DFT (PBEsol) run on molybdenum in Im-3m, randomly distributed B interstitials, 12.0 per 100 lattice sites finished: RMS atomic displacement from lattice sites = 0.25 Å, largest principal strain against the perfect crystal at equal volume (in any cell, uncertain by up to 2 points) = 1.8 %, mean coordination number (CN) of an interstitial with Mo atoms = 6
r²SCAN + Landauer transport run on Ti at the (11-23)[1-100] symmetric tilt boundary in hexagonal close-packed Ru, substituting for Ru, 1.21 solute atoms per nm² (remark: this method missed its lab check on pure metals' clean boundaries; may not be converged) finished: RA_doped − RA_clean = 0.004 fΩ m², area-specific resistance = 0.653 fΩ m², R̄ = 53.2 %, Landauer conductance per unit cross-sectional area = 0.8150 ×10¹⁵ S/m²
ωB97X-D3(BJ) run on gas-phase oxidative addition CuCp + H2 → CuH2Cp (remark: a species has a lower, rearranged form; a species is a high-lying triplet, not what would really form) finished: d(H–H) of the cleaved bond in the product = 2.43 Å, residual Mayer bond order of the cleaved H-H bond in the product = 0.00, r_Cu–H (new bond, product geometry) = 1.56 Å, Mayer bond order of the product's new copper–hydrogen bond = 0.75, Hirshfeld charge of the copper atom in the product = 0.35 e
rev-vdW-DF2 run on decomposition of adsorbed CHCHCHCC to adsorbed CHCHCH and adsorbed C2 on Al-terminated θ-CuAl₂(001) finished: stretched C–C distance of the dissociating bond in the transition state = 2.44 Å, transition-state imaginary-mode wavenumber with immobile slab atoms, sign dropped = 66 cm-1, net Bader charge of the adsorbate at the transition state = -4.02 e, zero-point energy contribution to the forward activation barrier = -0.07 eV
ωB97M-V//r²SCAN+rVV10 run on dried amorphous SiO₂ surface exposing strained Si sites (free OH density 1.4 nm⁻²), reaction [C6H5N]H* + HfCl4 → [C6H5N]HfCl3* + HCl at a full inhibitor layer of aniline (bound by aniline → C6H6N* + H*; 1.4 per nm²), 1.45 nm² cell (remark: not checked against measurements; from a constrained structure, not a true saddle; one patch of a glass that a learned potential made; the slab has a lower form) finished: transition-state energy relative to the separated reactants = 0.44 eV, reaction barrier from the adsorbed state = 1.80 eV
HSE06 ΔSCF on r²SCAN+rVV10 geometries run on hydroxyl-covered monoclinic HfO₂(-111) with OH densities of 2.3 nm⁻² (terminal) and 2.3 nm⁻² (bridging), C atom (bonded to 3 H and N; one of 6 alike) of intact adsorbed HfCp(NMe2)3, coverage 0.76 per nm² (remark: its lab check passed, but had no case like this) finished: C 1s XPS binding energy referred to the vacuum level of the surface before adsorption and calibrated to a single measured peak = 290.57 eV
DFT (r2SCAN) run on PtHg in P4/mmm, r2SCAN structure finished: resistivity–mean free path product for transport along a, constant-λ approximation = 15.0 ×10⁻¹⁶ Ω m², product of bulk resistivity and electron mean free path for current along c, with constant mean free path = 8.80 ×10⁻¹⁶ Ω m², resistivity × mean free path (constant MFP, based on direction-averaged conductivity) = 12.2 ×10⁻¹⁶ Ω m²
r²SCAN+rVV10 run on wurtzite Al0.75Sc0.25N with O on 6.25% of the anion sites and compensating vacancies on 2.08% of the cation sites, (0001) film at 0% biaxial strain, one quasi-random Al35Sc12N45O3 cell, single domain finished: e33 (clamped-ion) = -0.48 C/m², internal-strain part of the piezoelectric stress constant e33 = 2.53 C/m², clamped-ion elastic modulus C33 = 387 GPa